Computed values

Task: estimate the LAK on r2SCAN geometries result for an O atom (bonded to 1 In and 2 Ga; 3.56 Å from the defect) at interstitial H (charge -1; as H on metal; nearest metals Ga at 1.6 Å, Ga at 2.9 Å, Ga at 3.1 Å, In at 3.2 Å and In at 3.2 Å) in non-crystalline In–Ga–Zn oxide with [In]:[Ga]:[Zn] = 1:4:1 (remark: such values missed their lab check; a learned potential made the glass; usually not the lowest form at this charge; includes a lasting rearrangement of the glass).
Answer: ¹⁷O quadrupolar coupling constant C_Q 4.11 MHz

Q: What does DFT-LDA give for polar orthorhombic (Pca21) HfO2 with La on 3.12% of the cation sites and F on 1.56% of the anion sites (stress-free, one quasi-random Hf31LaO63F cell, uniform polarization reversal with oxygen crossing the cation planes, through Pbcm) (remark: not checked against measurements)?
A: The energy barrier to polarisation reversal, ΔE_b is 159.5 meV per formula unit, the total energy change on polarization reversal with the dopant configuration frozen is -0.1 meV per formula unit and the half the switched polarization along c is 66.2 μC cm⁻².

Q: What does binary-encounter-Bethe (BEB) theory on Hartree-Fock orbitals with an ωB97M-V threshold give for gaseous BeCl (name: beryllium monochloride) (remark: not checked against measurements)?
A: The σ_ion (total, electron impact, 10 eV) is 0.209 Å², the σ_ion (total, electron impact, 12 eV) is 0.492 Å², the σ_ion (total, electron impact, 15 eV) is 1.22 Å², the σ_ion (total, electron impact, 20 eV) is 2.63 Å², the σ_ion (total, electron impact, 30 eV) is 4.22 Å² and the σ_ion (total, electron impact, 50 eV) is 5.27 Å².

Q: What does r²SCAN give for a Ga atom (bonded to 4 O; 3.83 Å from the defect) at an O vacancy (charge 0; the missing O was bonded to 1 Ga and 2 Zn; nearest metals Zn at 1.7 Å, Ga at 1.9 Å, Zn at 2.5 Å, Zn at 3.3 Å and Ga at 3.8 Å) in a-InGaZnO₄ (low density, 5.53 g/cc) (remark: not checked against measurements; a learned potential made the glass; it may ionize in a larger cell; with the core hole its sign may differ)?
A: The initial-state contribution to the Ga 1s binding energy shift from the average over Ga atoms in the defect-free film is 0.07 eV and the initial-state Ga 1s core-level binding energy shift relative to the same atom in the defect-free structure is 0.13 eV.

Q: What does rev-vdW-DF2 give for HN(CH₃)₂_ads → N(CH₃)₂_ads + H_ads on silicon-terminated TaSi₂(101̄2) (remark: not checked against measurements)?
A: The energy change of the surface reaction, each species adsorbed on its own is -0.46 eV.

Q: What does DD-r2SCAN give for substitutional magnesium on the hafnium site complexed with substitutional nitrogen on the oxygen site (Mg_Hf–N_O) in hafnium zirconate (Pc, No. 7) (ordered alloy, ground-state structure in each charge state) (remark: not checked against measurements)?
A: The relaxation volume in charge state +3 with the Fermi level at the valence band maximum is 6.7 Å^3, the ΔV_rel (q = +3, E_F = E_C) is 13.2 Å^3, the biaxial strain coefficient of the formation energy ((001) plane, tensile strain positive) in charge state +3, Fermi energy at the valence-band maximum is -98 meV/% and the strain coefficient of the formation energy for uniaxial stress along [100], tension positive, charge state q = +3, E_F = VBM is -61 meV/%.

Task: estimate the ωB97M-V//r2SCAN+rVV10 result for the etch step (*O)2SiF2 + HF(g) → (*O)SiF3 + *OH (HF breaking the Si-O back bond) on amorphous SiO₂ surface with an OH density of 4.1 nm⁻² (1.45 nm² cell, Si site starting with 1.58 and 1.58 Å bonds to F and 1.59 and 1.61 Å bonds to O) (remark: r2SCAN+rVV10 missed its lab check on barriers; one patch of a glass that a learned potential made; one site of one small amorphous model; the surface is metastable, as it has a lower form).
Answer: ΔE‡ relative to the adsorbed state 0.87 eV, transition state energy with respect to the separated reactants 0.56 eV, reverse activation barrier, E_a,rev 0.85 eV and highest overall barrier between any state and a later state on the energy profile 0.87 eV

Task: estimate the ωB97M-V//ωB97X-D3(BJ) result for the gas-phase dissociation PH2Me⁺ → PH2⁺ + CH3 (remark: not checked against measurements).
Answer: reaction energy for dissociation at 0 K 3.79 eV

Q: What does HSE06 (relaxed in HSE06) give for one N atom replacing one O atom in amorphous In-Zn oxide (In:Zn atomic ratio 1:1) (original local environment of the O site: 2 Zn at 1.96 and 2.22 Å, 2 In at 2.09 and 2.14 Å) (remark: a learned potential made the glass; not checked against measurements, and a related check on crystals missed; one site in one model; includes a lasting rearrangement of the glass)?
A: The effective Hubbard correlation energy U of the defect is 0.08 eV.

Task: estimate the r²SCAN result for the [11̄0] symmetric tilt grain boundary Σ9(221) in fcc rhodium.
Answer: minimum Rh-Rh distance 2.49 Å

Q: What does r²SCAN give for Sc-doped wurtzite GaN with Sc on 33.3% of cation sites ((0001) film, +1% biaxial strain, one Ga₃₂Sc₁₆N₄₈ SQS, lowest-barrier unconstrained switching path found, 48 f.u.) (remark: not checked against measurements)?
A: The energy barrier to polarisation reversal, ΔE_b is 76.2 meV per formula unit.

Q: What does HSE give for wurtzite ZnO doped with Na on 4.17% of cation sites and charge-compensated by vacancies on 2.08% of the O sites (σ = 0, single SQS configuration, Zn₄₆Na₂O₄₇) (remark: not checked against measurements)?
A: The ε_11^S (static, ⊥ c) is 7.94 and the ε_33^S (static) is 9.01.

Q: What does PBE0-D3(BJ)//ωB97X-D3(BJ) give for the gas-phase reaction e + CH₃I → CH₂I + H⁺ + 2e?
A: The thermochemical threshold E_th(0 K) is 17.78 eV.

Q: What does r²SCAN give for substitutional cobalt on the zirconium site (Co_Zr) in monoclinic zirconium oxide (P2₁/c, No. 14) (total magnetization (μB): 5 for q = +2, 4 for q = +1) (remark: the same atoms are lower as another defect; the spin is unsure; one charge would lose its carrier to a band)?
A: The mass-weighted displacement ΔQ between charge states +2 and +1 is 2.02 amu^½ Å and the maximum ionic displacement between the +2 and +1 charge states is 0.15 Å.

Q: What does HSE give for an O vacancy near the interface of amorphous HfO2 on amorphous In3GaZn2O8 (2.5 Å into the amorphous In3GaZn2O8 from interface 1, at a site bonded to 3 In + 1 Zn) (remark: one site in one model; one charge is only metastable; the glass itself may hold the carrier; a lower structure may be missing; this method missed its lab check)?
A: The unrelaxed trap level (+1 → +2, initial-state geometry) above the valence band top of amorphous In₃GaZn₂O₈ is 1.19 eV, the structural relaxation energy after vertical charging, q = +1 to q = +2 is 1.23 eV and the mass-weighted displacement ΔQ between charge states +2 and +1 is 8.9 amu^½ Å.

Q: What does rev-vdW-DF2//r2SCAN+rVV10 give for the reaction Hf(MeCp)2Me2 → HfC13H15* + H* + H* + CH3* (in which further bonds part too; Hf(MeCp)2Me2 = dimethylbis(methylcyclopentadienyl)hafnium) on clean tungsten (110) surface (surface cell area 1.13 nm²) (remark: r2SCAN+rVV10 missed its lab check on barriers; a higher saddle may lie on the way; crowded by its periodic images; other bonds change too)?
A: The E_TS relative to the separated reactants is -2.06 eV.

Q: What does r2SCAN-D4//ωB97X-D3(BJ) give for the gas-phase dissociative ionization e⁻ + InMeBr → InMe + Br⁺ + 2 e⁻ (remark: not checked against measurements)?
A: The thermochemical threshold E_th(0 K) is 14.33 eV.

Q: What does GGA-PBEsol give for the band of the skeletal bend at Mo bonded to Cl and four O (mixed with the Zn-O stretch of O bonded to Mo and Zn; the higher in wavenumber of 2 such; one mode per cell) at the reacting site after the step O-H* + MoO2Cl2 → O-MoO2Cl* + HCl on hydroxylated (0001) surface of wurtzite ZnO with 5.6 bridging OH groups per nm² (1.1 nm² surface cell) (remark: not checked against measurements; the slab has an unscreened polarization field; the product may have lower forms; rough, from few k-points)?
A: The integrated IR absorption intensity per cell, summed over both in-plane polarisations is 27 km/mol.

Task: estimate the LC-ωPBE-D3(BJ)/SMD//B3LYP-D4 result for the aqueous cleavage of the Si-N bond of Si(NH2)2(OH)-N(SiH3)2 (a cluster model of silicon nitride) by OH⁻ (3 further explicit waters, etchant at 1 mol/L, associative path) (remark: this method missed its lab check; ωB97M-V's Si-N barriers are far below those from measured etch rates).
Answer: largest free energy barrier at 25 °C measured from the reactants or any preceding minimum 62.5 kJ mol⁻¹ and common logarithm of the transition-state theory (TST) rate per bond per second in 1 molar etchant at 25 °C 1.8

Task: estimate the binary-encounter-Bethe (BEB) theory on Hartree-Fock orbitals with an ωB97M-V threshold result for gaseous CoH(CO)2 (name: dicarbonylhydridocobalt) (remark: not checked against measurements; its ionization threshold is unsure; Hartree-Fock's electronic state may differ from DFT's).
Answer: ⟨σ_ion v⟩ for Maxwellian electrons at kT_e = 2 eV 2.2e-16 m³/s, ⟨σ_ion v⟩ for Maxwellian electrons at kT_e = 3 eV 1.5e-15 m³/s, ⟨σ_ion v⟩ for Maxwellian electrons at kT_e = 5 eV 8.9e-15 m³/s and ⟨σ_ion v⟩ for Maxwellian electrons at kT_e = 10 eV 4.7e-14 m³/s

Q: What does LAK on r2SCAN geometries give for crystalline GaAs (F-43m) containing 6.25 N_As impurities per hundred As sites (1.4×10²¹ cm⁻³) (neutral dopants in a periodic supercell, undoped r2SCAN lattice parameters, without SOC) (remark: not checked against measurements)?
A: The number of free carriers per dopant atom in the host bands is 0.00.

Q: What does ωB97M-V//ωB97X-D3(BJ) give for gaseous ScH2 (name: scandium dihydride) (remark: a ground state's spin is unsure)?
A: The energy of the optimised cation relative to the vertically ionised molecule is -0.20 eV.

Q: What does HSE06 on r2SCAN geometries give for rhombohedral InGaZnO₄ (R3m) with Sb substituting for 11.1% of the In (1.4×10²¹ dopants per cm³) (layered Ga/Zn ordering, periodically repeated neutral impurities, r2SCAN lattice of the pure host crystal, spin-orbit coupling not included) (remark: not checked against measurements; one dopant per cell can't show mixed charge states)?
A: The number of free carriers per dopant atom in the host bands is 0.00.

Q: What does harmonic transition-state theory on optB88-vdW//rev-vdW-DF2 give for CHNH* → HCN* + H* on Si-terminated TiSi(210) (b < c < a) (remark: the same calculation in rev-vdW-DF2 missed its lab check on barriers)?
A: The log₁₀ of the forward rate constant k_f (s⁻¹) at 200 °C is 1.0, the log₁₀ of the forward rate constant k_f (s⁻¹) at 300 °C is 3.2, the log₁₀ of the forward rate constant k_f (s⁻¹) at 400 °C is 4.7 and the log10(k_rev/s⁻¹) at 300 °C, per site at unit coverages is 2.7.

Q: What does PW6B95-D3(BJ)//ωB97X-D3(BJ) give for the gas-phase reaction CoCp2 + Si(OH)(NH2)3 → Co(OSi(NH2)3)Cp + CpH (second reactant: a molecular model of a silanol on nitride; surface modeled: silicon nitride) (remark: not checked against measurements; the new group bends back onto the metal, which a surface may not allow; a ground state's spin is unsure)?
A: The Δ_rH(298 K) is 55.5 kJ mol⁻¹.

Task: estimate the rev-vdW-DF2 result for the cyclo-CH(CH₃)CH₂CH₂CH₂CH₂ adsorption structure on Ru(0001) (remark: this method missed its lab check on binding energies).
Answer: harmonic-oscillator adsorption free energy at 10 Pa, 200 °C 0.43 eV, harmonic-oscillator adsorption free energy at 10 Pa, 300 °C 0.68 eV and harmonic-oscillator adsorption free energy at 10 Pa, 400 °C 0.94 eV

Task: estimate the PBE0-D3(BJ)//ωB97X-D3(BJ) result for gaseous NBr⁻ (quartet, in loosely held pieces, anion of: nitrogen monobromide).
Answer: electronic energy of the doublet relative to the quartet 0.27 eV

Q: What does optB88-vdW//rev-vdW-DF2 give for C₂H₆(a) → C₂H₅(a) + H(a) on IrAl(110)-Al/Ir (remark: the same calculation in rev-vdW-DF2 missed its lab check)?
A: The intrinsic activation energy of the surface step, from the adsorbed reactant is 0.72 eV and the transition-state energy relative to the gas-phase reactant is 0.44 eV.

Task: estimate the PBEsol at r2SCAN's lattice result for a substitutional oxygen atom (O_Si) in elemental silicon (charge -1, C2v symmetry, local vibrational mode: the 2nd highest of 2, mostly of atoms other than the defect's O).
Answer: harmonic wavenumber for a supercell of 64 lattice sites with single-k-point sampling 525 1/cm

Q: What does r2SCAN+rVV10 give for one triplet O2 molecule in amorphous organosilicate dielectric (SiCOH) averaging 0.33 methyl groups per silicon atom (simulated as Si₃₀C₁₀O₅₅H₃₀) (at the transition state in the bottleneck of one simulation cell, centered 1.77 Å from the nearest atom of the unperturbed glass, shortest contact O···H 2.37 Å) (remark: the glass is a bond-switching model; the search can miss sites where the gas takes an electron or reacts)?
A: The net Bader charge on the molecule is -0.03 e, the proportion of the isolated molecule's spin that remains localised on it is 0.99, the guest molecule bond length is 1.223 Å, the greatest distance moved by any atom of the glass is 1.04 Å and the distortion energy of the glass matrix is 0.22 eV.

Q: What does DFT-LDA give for (Ga, Gd)-codoped w-AlN with Ga on 8.33% and Gd on 8.33% of cation sites (σ = 0, single SQS configuration, Al₄₀Ga₄Gd₄N₄₈) (remark: the same calculation in r2SCAN+rVV10 missed its lab check)?
A: The electromechanical coupling coefficient k_t² is 7.8 %.

Q: What does r²SCAN give for missing O atom with N added, near the boundary of amorphous Al₂O₃ on amorphous In₃GaZn₂O₈ (a-In₃GaZn₂O₈ side of interface 2, d = 6.7 Å) (remark: one site in one model; a metastable level in HSE06; the glass itself may hold the carrier; the same calculation in HSE06 missed its lab check)?
A: The (0/-1) charge transition level above the VBM of amorphous In₃GaZn₂O₈ is 0.69 eV.